According to r2SCAN+rVV10, 1-octanethiol adsorbed on clean Ru(0001) surface (surface cell area 1.57 nm²) (remark: crowded by its periodic images) has a minimum S(molecule)–Ru(surface) distance of 2.30 Å and a Bader net charge of the adsorbate of -0.07 e.